Computed values

crystal; space group; system; theory; remark; result
ordered In₀.₂₅Ga₀.₇₅Te₀.₇₅Se₀.₂₅; P3m1; -; DFT (LDA); -; volume 28.7 Å³ per atom
SnSi₄Ge₂C; Cm; ε_biax = -3% in the (001) plane; DFT (r2SCAN); without LO-TO splitting; highest zone-center phonon frequency 756 cm⁻¹
PbSi₅; C2/m; ε_biax = +1.2% in the (001) plane; PET-OMAD-S (machine-learned potential); without LO-TO splitting; highest zone-center phonon frequency 475 cm⁻¹
PbMg₂H₆; P4/mmm; -; DFT (PBEsol); -; calculated band gap 1.06 eV
BaMgS₂O₈; P3̄m1; -; DFT (r2SCAN); -; formation energy -2.34 eV per atom
Rb₂SnMg₂Te₄; C2/m; -; hybrid DFT (HSE06); -; volume 36.7 Å³ per atom
La₂Ni₂Ga; Immm; -; PBEsol+U; -; volume 19.7 Å³ per atom
zirconium orthogermanate (ZrGeO₄); Cmmm; -; DFT (r2SCAN); -; "lattice constant a 6.523 Å; lattice constant b 6.678 Å; lattice constant c 3.062 Å; density 5.673 g/cm³; mean distance to the nearest neighbour 1.936 Å; shortest distance from Zr to its first shell of neighbours 2.063 Å"
ordered CsCuClI₀.₅Br₀.₅; Amm2; +1.5% [001] uniaxial strain; DFT (r2SCAN); without LO-TO splitting; highest zone-center phonon frequency 242 cm⁻¹
W₂RuIr; I4/mmm; -; DFT (r2SCAN); -; volume 14.8 Å³ per atom
TiNi₅; Cmmm; -; DFT (PBEsol); without LO-TO splitting; highest zone-center phonon frequency 282 cm⁻¹
Ca2LaBiO6; R-3; -; DFT (PBEsol); -; bulk modulus 111 GPa
cubic antiperovskite Mg₃NSb; -; ε_biax = -0.8% in the (001) plane; vdW-DF-cx; -; volume 16.7 Å³ per atom
AsSeCl; C2/m; -; PET-MAD-S 1.6+D3(BJ) (machine-learned potential); -; bulk modulus 21 GPa
AgZnInS3; Cm; -; hybrid DFT (HSE06); -; mean distance from the In site to its 4 nearest neighbours 2.476 Å
PoO2; Fm-3m; +3% biaxial strain in the (001) plane, other dimensions held; DFT (r2SCAN); -; calculated smallest direct gap 2.575 eV
aluminium thiophosphate (AlPS₄); I4̄; -; DFT (LDA); -; mean electron effective mass 0.87 electron masses
CsAgH₃; I4/mmm; -; hybrid DFT (HSE06); -; "elastic constant C13 7.23 GPa; elastic constant C33 18.24 GPa; elastic constant C44 8.38 GPa; Poisson's ratio (Hill average) 0.228; longitudinal speed of sound in a polycrystal 2.192 km/s; transverse speed of sound in a polycrystal 1.301 km/s"
barium nickel trioxide (BaNiO₃); P6₃mc; [11̄00] axis strained by +2.4%, remaining dimensions unchanged; HISS+SOC; doubtful: the cells may differ in a second way, such as a distortion that only some of them made, so their differences needn't come from the stated change; calculated band gap 3.68 eV
BeCdGeSO3; P1; -; hybrid DFT (HSE06); doubtful; hole mass (harmonic mean over directions) 1.915 m_e
Ba₄SbTe₂Cl; I4/mmm; -; hybrid DFT (HSE06); -; volume 42.4 Å³ per atom
VMoSiGe₃; Cm; -; DFT (LDA); -; density of states within about 0.4 eV of the Fermi level 0.372 states/eV per atom
TiWCN; I4₁md; -; DFT (PBEsol); -; "density of states within about 0.2 eV of the Fermi level 0.480 states/eV per atom; shear modulus (Hill average) 175.8 GPa; Young's modulus (Hill average) 447.7 GPa; elastic constant C11 751.8 GPa; elastic constant C12 139.9 GPa; elastic constant C13 153.0 GPa"
elemental fluorine (F); R3̄m; at 3 GPa; HSE06+D3; -; volume 12.6 Å³ per atom
Y₂FeZnC; P4/mmm; -; HSE12s; -; volume 17.7 Å³ per atom
Fe₇Mn; Im3̄m; -; SevenNet-0 (machine-learned potential); -; "longitudinal speed of sound in a polycrystal 4.705 km/s; transverse speed of sound in a polycrystal 2.614 km/s; elastic Debye temperature 387.2 K"
ordered Sn₀.₄Ge₀.₂Si₀.₄; R3̄m; ε_biax = +1.6% in the (0001) plane; DFT (r2SCAN); without LO-TO splitting; highest zone-center phonon frequency 396 cm⁻¹
NiAs-type niobium(II) sulfide; P6₃/mmc; ε_biax = -3% in the (101̄0) plane; DFT (r2SCAN); -; lowest optical phonon at the zone centre (negative if imaginary) 153.1 cm⁻¹
Cs₃FCl₂; P3̄m1; -; DFT (r2SCAN); -; mean electron effective mass 0.42 electron masses
Mg₂In₂O₅; R3m; +3% [0001] uniaxial strain; DFT (r2SCAN); without LO-TO splitting; highest zone-center phonon frequency 701 cm⁻¹
TiAgSn; F4̄3m; at the lattice parameters of ScAgSn; rev-vdW-DF2; -; calculated band gap 0.00 eV
LuIn₂Al; P4/mmm; -; vdW-DF2; -; lowest optical phonon at the zone centre (negative if imaginary) 68.72 cm⁻¹